Computed values

barium antimonide (Ba<sub>5</sub>Sb<sub>4</sub>) [#64], (001)-oriented surface, 13.5 Å film
functional: DFT-PBEsol
surface energy: 0.42 J m⁻²

elpasolite Rb<sub>2</sub>NaCuF<sub>6</sub>
functional: PBEsol+DMFT
largest screened d-shell local moment in the paramagnetic phase: 1.801 Bohr magnetons
largest unscreened (instantaneous) d-shell local moment: 1.847 Bohr magnetons

cesium indium chromium chloride (Cs<sub>2</sub>InCrCl<sub>6</sub>) [#225]
functional: DFT (r2SCAN)
remark: not the ground state
net magnetization: 0.30 Bohr magnetons per atom

strontium copper platinum germanide (SrCuPtGe<sub>2</sub>) [#119], (100)-oriented surface, 6.4 Å film
functional: DFT (r2SCAN)
E<sub>vac</sub> − E<sub>F</sub>: 3.71 eV

zirconium zinc nitride (Zr<sub>2</sub>ZnN) [#63], (100)-oriented surface, 6.5 Å film
functional: hybrid DFT (HSE06)
remark: doubtful: it includes the strain energy of another functional's geometry
surface energy: 2.15 J m⁻²

lithium calcium arsenide (LiCaAs) [#129]
functional: DFT-PBEsol
remark: without LO-TO splitting
highest-frequency Γ mode without LO–TO splitting: 412 cm⁻¹

Co<sub>4</sub>Cu<sub>5</sub> intermetallic [#139]
functional: MACE-MPA-0 (machine-learned potential)
volume per atom: 11.5 Å3/atom

ZrCo2P2 [I4/mmm], (100) surface, 7.3 Å film
functional: DFT (r2SCAN)
remark: doubtful
E<sub>vac</sub> − E<sub>F</sub>: 4.56 eV

cesium ruthenium oxide (Cs<sub>4</sub>RuO<sub>4</sub>) [#87], (100)-oriented surface, 8.5 Å film
functional: hybrid DFT (HSE06)
remark: not the ground state
net magnetization: 0.22 Bohr magnetons per atom

MgLuAlO4 [R3m]
functional: SevenNet-l3i5 (machine-learned potential)
formation energy per atom: -3.15 eV atom⁻¹

tantalum tungsten molybdenum phosphide (TaW<sub>2</sub>MoP<sub>4</sub>) [#187], Cl substitutional on P (Cl<sub>P</sub>) (next to 3 Ta and 3 W), 1 in 16
functional: hybrid DFT (HSE06)
density of electronic states g(E) within roughly 0.4 eV on either side of the Fermi level: 0.348 states/eV per atom

lithium magnesium iridium oxide (Li<sub>2</sub>MgIrO<sub>4</sub>) [#10], neutral vacant Li site (Va<sub>Li</sub>) (site 2 of 2), 32-atom cell, from the pure elements
functional: rMS-RPBEl
remark: doubtful: it includes the strain energy of another functional's geometry
energy of formation: 3.23 eV

rhombohedral BaBiO3 [R-3]
functional: vdW-DF-C09
density of electronic states g(E) within roughly 0.4 eV on either side of the Fermi level: 0.120 states/eV per atom

Au<sub>2</sub>In<sub>2</sub>SnBi intermetallic [#160]
functional: DFT-PBEsol
bulk elastic modulus: 73 GPa

Pt<sub>3</sub>TaTeSe<sub>7</sub> [#6]
functional: r2SCAN+D3(BJ)
formation energy per atom: -0.50 eV atom⁻¹

ordered Hg<sub>0.5</sub>Zn<sub>0.5</sub>Se [#122]
functional: hybrid DFT (HSE06)
calculated VBM–CBM gap: 0.94 eV

yttrium nickel oxide (Y<sub>2</sub>Ni<sub>2</sub>O<sub>7</sub>) [#227], N substitutional on O (N<sub>O</sub>) (next to 2 Ni), 1 in 28
functional: DFT-PBEsol
remark: doubtful: the cell isn't fully relaxed
net magnetic moment of the simulation cell (spin only): 1 Bohr magnetons
largest single-site spin moment (m<sub>max</sub>): 0.576 Bohr magnetons

zirconium cobalt nickel silicide (Zr<sub>4</sub>CoNi<sub>3</sub>Si<sub>4</sub>) [#6]
functional: DFT-PBEsol
formation energy per atom: -0.97 eV atom⁻¹

Ruddlesden–Popper Sr<sub>3</sub>Ti<sub>2</sub>O<sub>7</sub>, Mg substitutional on Ti (Mg<sub>Ti</sub>), 1 in 8
functional: optB88-vdW
remark: doubtful: it includes the strain energy of another functional's geometry
substitutional energy: 6.14 eV

ferroelectric orthorhombic zirconia, Ca substitutional on Zr (Ca<sub>Zr</sub>), 1 in 8
functional: DD-r2SCANH
calculated widest band gap in the vicinity of the Fermi level: 3.143 eV
calculated energy separation between the highest filled and lowest empty states: 2.387 eV
net magnetic moment of the simulation cell (spin only): 2 Bohr magnetons
largest single-site spin moment (m<sub>max</sub>): 0.658 Bohr magnetons
experimental value: undoped ZrO2 (phase not stated): band gap = 5.8 eV (indirect)

CaPt<sub>2</sub>In intermetallic [#194]
functional: N12
density of electronic states g(E) within roughly 0.4 eV on either side of the Fermi level: 0.417 states/eV per atom

calcium platinum palladium silicide (Ca<sub>2</sub>PtPd<sub>3</sub>Si<sub>4</sub>) [#21], Ge substitutional on Si (Ge<sub>Si</sub>) (site 3 of 3), 1 in 12
functional: DFT (r2SCAN)
substitutional energy: 0.24 eV

tungsten carbide (W<sub>4</sub>C<sub>3</sub>) [#166], (11-20)-oriented surface, 6.0 Å film
functional: DFT-PBEsol
E<sub>vac</sub> − E<sub>F</sub>: 4.63 eV

strontium iridium copper oxide (Sr<sub>2</sub>IrCuO<sub>6</sub>) [#87], (100)-oriented surface, 8.0 Å film
functional: DFT-PBEsol
remark: not the ground state
calculated VBM–CBM gap: 0.00 eV

scandium bismuth oxide (ScBiO<sub>4</sub>) [#65], Y substitutional on Sc (Y<sub>Sc</sub>), 1 in 4
functional: DFT (r2SCAN)
unit cell dimension a: 6.788 Å
unit-cell edge length b: 7.080 Å
unit-cell parameter c: 3.311 Å
⟨d⟩ from the doped site to its 6 NNs: 2.225 Å
volume change per atom: 2.940 %

scandium zinc oxide (Sc<sub>2</sub>Zn<sub>2</sub>O<sub>5</sub>) [#164], (10-10)-oriented surface, 11.0 Å film
functional: DFT-PBEsol
electron affinity χ: 3.74 eV

francium selenide (Fr<sub>2</sub>Se) [#225]
functional: DFT-PBEsol
bulk elastic modulus: 14 GPa

Ca<sub>5</sub>Ge<sub>3</sub>O<sub>11</sub> [#2], Sn substitutional on Ge (Sn<sub>Ge</sub>) (site 2 of 3), 1 in 6
functional: DFT-PBEsol
substitutional energy: 1.42 eV

NbRhCoGa intermetallic [#216]
functional: DFT-PBEsol
bulk elastic modulus: 215 GPa

TaMo<sub>8</sub> intermetallic [#139], W substitutional on Mo (W<sub>Mo</sub>) (next to 6 Mo and 2 Ta), 1 in 24
functional: DFT-PBEsol
density of electronic states g(E) within roughly 0.4 eV on either side of the Fermi level: 0.582 states/eV per atom

titanium vanadium germanide (TiVGe) [#62]
functional: DFT (LDA)
remark: doubtful: it includes the strain energy of another functional's geometry
formation energy per atom: -0.60 eV atom⁻¹

In4AsSb3 [C2/m], (010) surface, 8.3 Å film
functional: hybrid DFT (HSE06)
calculated VBM–CBM gap: 0.00 eV